OsGe in P213, +0.8% biaxial strain in the (111) plane by r²SCAN+rVV10 → calculated smallest direct gap 0.473 eV
HgBe3S2Se2 in Pmm2, -2% biaxial strain in the (010) plane by PBEsol → volume 17.6 Å³ per atom
ordered Sn0.25Si0.25Ge0.5 in Pm, Pm-type order, 44% pairs of dissimilar atoms by GFN1-xTB (tight binding) → volume 25.4 Å³ per atom
Mn3Co6Ga2Si in P-3m1 by MACE-MPA-0 (machine-learned potential) → bulk modulus 181 GPa